extra O atom at an interstitial site near the amorphous HfO2/amorphous InGa3Zn2O8 interface, distance to interface 1 = 3.1 Å, in a-HfO2, local coordination 1 Hf + 2 O at q = +2, 4 Hf at q = -2
functional: HSE06 hybrid DFT
remark: one site in one model; its depth differs with its charge; this method missed its lab check
isotropic hyperfine coupling constant A_iso of the 17O nucleus with the most spin density, charge state -1: -55.2 MHz

interstitial O near the interface of orthorhombic HfO2(100) on amorphous SiO2, 0.1 Å into the orthorhombic HfO2 from interface 1, bonded to 1 Hf + 1 O at charge +1, bonded to 1 Hf + 1 Si at charge -2
functional: HSE06 hybrid DFT
remark: one site in one model; this method missed its lab check
isotropic hyperfine coupling constant A_iso of the 17O nucleus with the most spin density, charge state -1: -42.9 MHz

C_i defect near the interface of nitrided SiO2 on the (11-20) face of 4H-SiC, 0.9 Å into amorphous SiO2 from interface 2, bonded to 1 N at charge +2 and to 1 H + 1 O + 2 Si at charge -2
functional: HSE06 hybrid DFT
remark: one site in one model; this method missed its lab check
isotropic hyperfine coupling constant A_iso of the 17O nucleus with the most spin density, charge state +1: -30.8 MHz

extra O atom at an interstitial site near the amorphous HfO2/amorphous In2O3 interface, distance to interface 2 = 2.3 Å, in a-In2O3, local coordination 1 In + 1 O at q = +2, 3 In at q = -2
functional: HSE06 hybrid DFT
remark: one site in one model; the defect moves or rebonds away from this site; its depth differs with its charge; this method missed its lab check
isotropic hyperfine coupling constant A_iso of the 17O nucleus with the most spin density, charge state -1: -40.8 MHz

Ga on Al's site near the interface of amorphous Al2O3 on amorphous InGa3Zn2O8, 0.3 Å into the amorphous Al2O3 from interface 2, at a site bonded to 4 O
functional: HSE06 hybrid DFT
remark: one site in one model; this method missed its lab check
isotropic hyperfine coupling constant A_iso of the 17O nucleus with the most spin density, charge state +1: -60.2 MHz

interstitial O near the interfaces of the Hf0.5Zr0.5O2/SiO2 stack on Si(001), 0.7 Å into the amorphous SiO2 from interface 2, the first interface of SiO2 with Hf0.5Zr0.5O2, bonded to 1 Hf + 2 Zr at charge 0, bonded to 1 Hf + 2 Si at charge -2
functional: HSE06 hybrid DFT
remark: one site in one model; its depth differs with its charge; this method missed its lab check
isotropic hyperfine coupling constant A_iso of the 17O nucleus with the most spin density, charge state -1: -44.5 MHz

In on Si's site near the interface of amorphous SiO2 on amorphous InGaZnO4, 0.3 Å into the amorphous SiO2 from interface 2, at a site bonded to 4 O
functional: HSE06 hybrid DFT
remark: one site in one model; this method missed its lab check
isotropic hyperfine coupling constant A_iso of the 17O nucleus with the most spin density, charge state 0: -57.2 MHz